Computed values

Task: estimate the CHGNet 0.3.0 (machine-learned potential) result for the (11-20) surface of Zn2SSe (space group R3m) (3.9 Å film).
Answer: surface energy 0.25 J m⁻²

Q: What does PBE0 give for monoclinic VTaSb₂O₁₀ (space group Cm) (remark: doubtful: it includes the strain energy of another functional's geometry)?
A: The ΔE_mix vs. Pm TaSbO₅ and Pm VSbO₅ is -4.334 meV/atom.

Q: What does rev-vdW-DF2 give for a 2D sheet of orthorhombic Ge₂NI (space group Pmn2₁) (number of layers: 1)?
A: The calculated minimum direct band gap is 0.999 eV.

Task: estimate the PBE result for the (11-20) surface of Ga2S3 (space group R-3c) (9.3 Å film).
Answer: VBM depth below vacuum 6.33 eV

Task: estimate the PBE result for cubic AuPtNb₆ (space group Pm3̄).
Answer: V/N 17.6 A^3/atom

Q: What does HSE06@PBE give for neutral antisite W on the Mo sublattice in trigonal MoWSe₂Te₂ (space group P3m1) (cell size N_atoms = 24)?
A: The calculated maximum gap around the Fermi energy is 1.023 eV and the calculated ε(lowest unoccupied) − ε(highest occupied) is 1.023 eV.

Q: What does MACE-MPA-0 (machine-learned potential) give for the (100) surface of cristobalite-type AlPO4 (space group I-4) (7.6 Å film)?
A: The surface energy is 1.12 J m⁻².

Q: What does PBE give for monoclinic AlInSc₂N₄ (space group C2/m)?
A: The static dielectric constant is 47.4.

Task: estimate the HSE06@PBE result for a 2D sheet of monoclinic PtSn₃Se₈ (space group C2/m) (number of layers: 1).
Answer: VBM depth below vacuum 6.22 eV

Task: estimate the PBEsol result for YB2C2 (space group P4/mbm).
Answer: D(E) averaged from about 0.2 eV below to about 0.2 eV above EF 0.174 states/eV per atom

Q: What does PBEsol give for neutral antisite Si on the Ni sublattice in orthorhombic NiCoGeSi (space group Pmn2₁) (cell size N_atoms = 32)?
A: The D(E) averaged from about 0.4 eV below to about 0.4 eV above EF is 0.362 states/eV per atom.

Q: What does r2SCAN give for a neutral Li interstitial defect in 1T-hafnium disulphide (-1% biaxial (0001) strain, 27-atom supercell, Hf-rich conditions) (remark: doubtful: it includes the strain energy of another functional's geometry)?
A: The energy of formation is -1.62 eV.

Task: estimate the PET-MAD-S 1.6 (machine-learned potential) result for a (0 0 1) slab of orthorhombic Ta₂HfC₃ (space group Immm) (d_slab = 4.8 Å).
Answer: surface energy 4.09 J m⁻²

Task: estimate the PBE result for L12 TaIr3 (space group Pm-3m).
Answer: ΔHf -0.68 eV per atom

Task: estimate the HSE06 result for a Bi-for-Se substitution in trigonal VWS₃Se (space group P3m1) (sublattice concentration 1/4) (remark: doubtful).
Answer: M_tot per cell 2.898 Bohr magnetons

Task: estimate the PBEsol result for HfZrTiGeO8 (space group I-4).
Answer: electron effective mass m* 2.28 mₑ

Q: What does PBEsol give for a slab model of the (0001) surface of La (lanthanum) (around 12 angstroms thick, outermost lanthanum swapped out for yttrium)?
A: The average nearest-neighbour interatomic distance is 3.422 Å, the thickness excluding van der Waals radii is 8.662 Å and the nearest-neighbour distance from a substitution site to the rest of the slab is 3.422 Å.

Q: What does SevenNet-0 (machine-learned potential) give for a Te-for-As substitution in cubic indium(III) arsenide (space group F4̄3m) (sublattice concentration 1/16)?
A: The energy of substitution is 0.04 eV.

Task: estimate the PBE result for a 2D sheet of WNbS₄.
Answer: vacuum work function 5.91 eV

Task: estimate the PBEsol result for a Fe-for-Ti substitution in rhombohedral BTO (sublattice concentration 1/7).
Answer: calculated maximum gap around the Fermi energy 0.939 eV and calculated ε(lowest unoccupied) − ε(highest occupied) 0.000 eV
Experiment gives undoped BaTiO3 (tetragonal, P4mm) a band gap of 3.3 eV.

Q: What does PBEsol give for a (1 0 0) slab of orthorhombic NiPtMo (space group Imm2) (d_slab = 4.0 Å)?
A: The vacuum work function is 4.94 eV.

Q: What does PBE give for a (112̄0) slab of trigonal AlGa₂As₂Sb (space group P3m1) (d_slab = 8.3 Å)?
A: The conduction band minimum below the vacuum level is 3.97 eV.

Task: estimate the PBEsol result for the (110) surface of B2 CoFe (space group Pm-3m) (7.9 Å film).
Answer: D(E) averaged from about 0.2 eV below to about 0.2 eV above EF 0.681 states/eV per atom, spin polarization P close to the Fermi level -55.33 % and maximum site-projected spin moment 2.835 Bohr magnetons

Q: What does PBEsol give for a (1 1 0) slab of half-Heusler MnNiSb (d_slab = 4.2 Å)?
A: The vacuum work function is 4.23 eV.